## (001) CrFeNi2B4 surface in Pmm2, #25
r²SCAN results
surface energy γ: 2.25 J/m2

## (11-21) Sr4HgMn2O9 surface in P321, #150
r2SCAN+U results
surface energy γ: 1.03 J/m2

## Ta3B2 in P4/mbm, (310) surface
r²SCAN results
surface energy γ: 3.68 J/m2

## (010) CdTe2 surface in Pnnm, #58
r2SCAN+rVV10 results
surface energy γ: 0.33 J/m2

## (211) Hf2IrAl3 surface in Ama2, #40
r²SCAN results
surface energy γ: 2.17 J/m2

## (210) Ba2Re2O9 surface in Pnma, #62
r²SCAN results
surface energy γ: 0.38 J/m2

## NbW3 in R-3m, (11-26) surface
r²SCAN results
surface energy γ: 3.72 J/m2

## (100) ordered Hf0.5Zr0.5PtGe surface in P-4m2, #115
r²SCAN results
remark: may be polar
surface energy γ: 2.12 J/m2

## (10-17) BiMg2GaO6 surface in R3, #146
r²SCAN results
remark: may be polar
surface energy γ: 1.37 J/m2

## (001) lead sulfide surface in P4/ncc, #130
r2SCAN+rVV10 results
surface energy γ: 0.23 J/m2

## SOF2 in P21, (210) surface
r2SCAN+rVV10 results
surface energy γ: 0.18 J/m2

## (11-23) ordered In0.5Al0.5As surface in R3m, #160
r2SCAN+rVV10 results
surface energy γ: 0.96 J/m2

## NaAsSe2 in Cc, (110) surface
r2SCAN+rVV10 results
surface energy γ: 0.28 J/m2

## KAl2GeAs in P-3m1, (01-12) surface
r2SCAN+rVV10 results
surface energy γ: 0.54 J/m2

## (01-18) Bi2SeS2 surface in R3m, #160
r2SCAN+rVV10 results
surface energy γ: 0.41 J/m2

## PbBi6O12 in P-1, (120) surface
r²SCAN results
surface energy γ: 0.46 J/m2

## ZnBeTe2 in Pna21, (100) surface
r²SCAN results
surface energy γ: 0.33 J/m2

## (110) tin monophosphide surface in I4mm, #107
r²SCAN results
surface energy γ: 0.50 J/m2

## (01-11) GeSb2 surface in P-3m1, #164
r2SCAN+rVV10 results
surface energy γ: 0.49 J/m2

## (111) ordered Ba0.5Ca0.5Sn3 surface in P4/mmm, #123
r²SCAN results
remark: perhaps lowered by a distortion
surface energy γ: 0.40 J/m2

## (105) Mg5ZnSn6Sb12 surface in I-4, #82
r²SCAN results
remark: may be polar
surface energy γ: 0.54 J/m2

## TlNbI3Br2Cl in P1, (121) surface
r2SCAN+rVV10 results
surface energy γ: 0.15 J/m2

## (001) ordered K3Ta1.5Nb1.5O12B2 surface in Pm, #6
r²SCAN results
surface energy γ: 0.80 J/m2

## (100) ZnBeS2 surface in Pmn21, #31
r²SCAN results
surface energy γ: 0.55 J/m2